First-principles data

compound, space group, method, result
Ca4 In1 P2 Sn1, #38, r2SCAN+rVV10, D(EF) with spin-orbit interaction 0.27 per eV per atom
TlBa2YO5, Cmc21, r2SCAN meta-GGA, computed Eg 1.54 eV
Al5 Ca1 Cu1 Pt1, #44, r2SCAN meta-GGA, average interband ε₂ between 800 and 2500 nm 30
Ag2 Ga1 S4 Zn1, #82, r2SCAN meta-GGA, interband contribution to ε2 at 0.5 eV 14; interband contribution to ε2 at 0.75 eV 4.9; interband contribution to ε2 at 1 eV 4.4; interband contribution to ε2 at 1.25 eV 3.7; interband contribution to ε2 at 1.5 eV 1.4; interband contribution to ε2 at 2 eV 0.81
CuZr2S4, Fd-3m, r2SCAN meta-GGA, asymmetry parameter η of the S EFG tensor 0.00; S quadrupolar coupling magnitude 4.55 MHz; highest NQR transition frequency for S 2.27 MHz
Au1 Br1 Cs4 I2, #10, r2SCAN+rVV10 shifted to the HSE06 gap, "photon energy at which the direct absorption coefficient reaches 1 μm⁻¹ 4.03 eV; computed absorption edge offset above Eg 0.06 eV; photon energy at which the direct absorption coefficient reaches 10 μm⁻¹ 4.11 eV; linear absorption coefficient (direct transitions, 589 nm) 0.00 per μm; η_max of an ideal 0.5 μm thick solar cell (direct transitions only) 0.0 %"
RuRhPt2, I-4m2, r2SCAN meta-GGA, R at λ = 450 nm 77 %; R at λ = 550 nm 78 %; R at λ = 633 nm 79 %; R at λ = 650 nm 80 %
In5 Mg7, #12, r2SCAN meta-GGA, mean Bader charge on magnesium atoms 1.26 e; mean Bader charge on indium atoms -1.76 e